Relaxed structures from a DFT study of SiHI2 adsorbed on Ru/Si-terminated CsCl-type RuSi(110) precovered with 6.2 CO per nm²

They can include metastable forms and reference structures, such as a clean host or a free molecule. Learned potentials proposed many of the starting structures, and made any amorphous part.

A slab (C6HI2O6Ru32Si33), relaxed in rev-vdW-DF2 with the first 32 atoms held:
80
Lattice="10.1525 0 0 -3.3842 9.5719 0 0 0 22.5" pbc="T T F"
Ru 0.846 1.196 6
Si 3.384 1.196 6
Ru 5.922 1.196 6
Si 8.46 1.196 6
Si 0 3.59 6
Ru 2.538 3.59 6
Si 5.076 3.59 6
Ru 7.614 3.59 6
Ru -0.846 5.982 6
Si 1.692 5.982 6
Ru 4.23 5.982 6
Si 6.768 5.982 6
Si -1.692 8.375 6
Ru 0.846 8.375 6
Si 3.384 8.375 6
Ru 5.922 8.375 6
Si 0 0 8.072
Ru 2.538 0 8.072
Si 5.076 0 8.072
Ru 7.614 0 8.072
Ru -0.846 2.393 8.072
Si 1.692 2.393 8.072
Ru 4.23 2.393 8.072
Si 6.768 2.393 8.072
Si -1.692 4.786 8.072
Ru 0.846 4.786 8.072
Si 3.384 4.786 8.072
Ru 5.922 4.786 8.072
Ru -2.538 7.179 8.072
Si 0 7.179 8.072
Ru 2.538 7.179 8.072
Si 5.076 7.179 8.072
Ru 2.538 3.59 10.149
Ru 7.61 3.6 10.14
Ru -0.889 6.017 10.147
Si 6.762 5.986 10.144
Si -1.687 8.382 10.149
Ru 0.893 1.17 10.159
Si 3.39 1.201 10.155
Ru 5.915 1.207 10.161
Si 8.476 1.213 10.166
Si -0.016 3.556 10.174
Si 5.075 3.595 10.153
Si 1.688 5.966 10.162
Ru 4.238 5.967 10.175
Ru 0.87 8.356 10.165
Si 3.386 8.367 10.153
Ru 5.9 8.391 10.169
Si 0.011 0.02 12.187
Ru -0.796 2.325 12.194
Si 6.816 2.389 12.179
Si 1.714 2.451 12.237
Si -1.684 4.807 12.186
Ru 0.762 4.794 12.205
Si 5.062 7.146 12.19
Si -0.023 7.157 12.187
Si 1.703 9.559 12.169
Ru 7.538 0.025 12.308
Ru 4.196 2.452 12.292
Ru 6.012 4.745 12.305
Si 3.328 4.757 12.258
Ru 2.592 7.117 12.323
Ru 7.554 7.25 12.315
Ru -0.753 9.545 12.319
C 4.65 2.14 14.119
C 2.474 0.141 14.213
C 5.872 4.838 14.203
C -2.556 7.24 14.216
C 2.254 7.426 14.169
C 4.453 9.364 14.167
Si 0.557 4.719 14.579
I 9.131 2.736 15.032
O 4.987 1.906 15.199
H -0.165 5.791 15.333
O 2.015 7.68 15.271
O 4.643 9.179 15.293
O 2.39 0.259 15.358
O 5.825 4.886 15.354
O -2.547 7.264 15.37
I 2.441 4.21 16.117

A slab (C6HI2O6Ru32Si33), relaxed in rev-vdW-DF2 with the first 32 atoms held:
80
Lattice="10.1525 0 0 -3.3842 9.5719 0 0 0 22.5" pbc="T T F"
Ru 0.846 1.196 6
Si 3.384 1.196 6
Ru 5.922 1.196 6
Si 8.46 1.196 6
Si 0 3.59 6
Ru 2.538 3.59 6
Si 5.076 3.59 6
Ru 7.614 3.59 6
Ru -0.846 5.982 6
Si 1.692 5.982 6
Ru 4.23 5.982 6
Si 6.768 5.982 6
Si -1.692 8.375 6
Ru 0.846 8.375 6
Si 3.384 8.375 6
Ru 5.922 8.375 6
Si 0 0 8.072
Ru 2.538 0 8.072
Si 5.076 0 8.072
Ru 7.614 0 8.072
Ru -0.846 2.393 8.072
Si 1.692 2.393 8.072
Ru 4.23 2.393 8.072
Si 6.768 2.393 8.072
Si -1.692 4.786 8.072
Ru 0.846 4.786 8.072
Si 3.384 4.786 8.072
Ru 5.922 4.786 8.072
Ru -2.538 7.179 8.072
Si 0 7.179 8.072
Ru 2.538 7.179 8.072
Si 5.076 7.179 8.072
Si 8.45 1.181 10.142
Ru 2.567 3.584 10.148
Si 5.1 3.603 10.138
Ru -0.862 6.008 10.148
Ru 4.262 5.966 10.141
Si -1.687 8.402 10.138
Ru 0.82 8.4 10.14
Ru 0.839 1.209 10.168
Si 3.407 1.221 10.151
Ru 5.933 1.18 10.176
Si -0.005 3.583 10.156
Ru 7.629 3.586 10.168
Si 1.658 5.935 10.159
Si 6.783 6.012 10.15
Si 3.362 8.344 10.157
Ru 5.903 8.38 10.176
Si 10.105 0.01 12.162
Si 6.794 2.351 12.162
Si 1.707 2.458 12.182
Ru 0.788 4.706 12.216
Si -1.636 4.821 12.182
Si 3.477 4.786 12.24
Ru 2.421 7.012 12.176
Si 4.975 7.12 12.217
Si -0.031 7.266 12.24
Si 1.67 9.456 12.217
Ru 2.589 0.121 12.292
Ru 9.25 2.312 12.34
Ru 4.301 2.488 12.299
Ru 6.021 4.873 12.292
Ru -2.474 7.278 12.299
Ru 4.146 9.453 12.353
H 0.83 4.769 13.994
C 2.246 0.405 14.146
C 6.401 4.646 14.146
C 4.608 2.171 14.156
C -0.826 2.42 14.237
C 7.28 7.46 14.156
Si 1.783 6.109 14.278
C 4.086 9.367 14.251
O 1.993 0.66 15.243
O 6.726 4.494 15.244
O 4.848 1.935 15.26
O 6.978 7.607 15.261
O -0.778 2.486 15.388
O 4.025 9.279 15.4
I 3.348 5.044 15.892
I 0.257 7.232 15.891

A slab (C6O6Ru32Si32), relaxed in rev-vdW-DF2 with the first 32 atoms held:
76
Lattice="10.1525 0 0 -3.3842 9.5719 0 0 0 22.5" pbc="T T F"
Ru 0.846 1.196 6
Si 3.384 1.196 6
Ru 5.922 1.196 6
Si 8.46 1.196 6
Si 0 3.59 6
Ru 2.538 3.59 6
Si 5.076 3.59 6
Ru 7.614 3.59 6
Ru -0.846 5.982 6
Si 1.692 5.982 6
Ru 4.23 5.982 6
Si 6.768 5.982 6
Si -1.692 8.375 6
Ru 0.846 8.375 6
Si 3.384 8.375 6
Ru 5.922 8.375 6
Si 0 0 8.072
Ru 2.538 0 8.072
Si 5.076 0 8.072
Ru 7.614 0 8.072
Ru -0.846 2.393 8.072
Si 1.692 2.393 8.072
Ru 4.23 2.393 8.072
Si 6.768 2.393 8.072
Si -1.692 4.786 8.072
Ru 0.846 4.786 8.072
Si 3.384 4.786 8.072
Ru 5.922 4.786 8.072
Ru -2.538 7.179 8.072
Si 0 7.179 8.072
Ru 2.538 7.179 8.072
Si 5.076 7.179 8.072
Ru 0.919 1.143 10.135
Si 0 3.59 10.133
Ru 2.586 3.556 10.118
Ru 7.567 3.624 10.118
Ru -0.919 6.036 10.135
Si 3.392 1.193 10.167
Ru 5.927 1.193 10.175
Si 8.481 1.231 10.159
Si 5.076 3.59 10.159
Si 1.672 5.949 10.159
Ru 4.226 5.986 10.175
Si 6.761 5.986 10.167
Si -1.692 8.376 10.157
Ru 0.873 8.353 10.167
Si 3.384 8.376 10.162
Ru 5.896 8.398 10.167
Ru -0.79 2.404 12.074
Ru 0.79 4.776 12.074
Si -0.003 0.046 12.199
Si 6.845 2.435 12.197
Si 3.308 4.744 12.197
Si 0.003 7.133 12.199
Si 5.064 7.215 12.197
Si 1.705 9.536 12.197
Ru 7.579 0.055 12.348
Si 1.675 2.44 12.316
Ru 4.193 2.423 12.303
Si -1.675 4.739 12.315
Ru 5.961 4.758 12.303
Ru 2.573 7.124 12.348
Ru 7.548 7.225 12.316
Ru -0.778 9.527 12.316
C 2.48 0.065 14.213
C 7.743 0.098 14.236
C 4.503 2.233 14.177
C 5.654 4.95 14.177
C -2.476 7.117 14.213
C 2.409 7.079 14.236
O 4.716 2.108 15.304
O 5.443 5.078 15.304
O 2.397 0.145 15.361
O 7.845 0.132 15.385
O -2.39 7.04 15.361
O 2.307 7.044 15.385
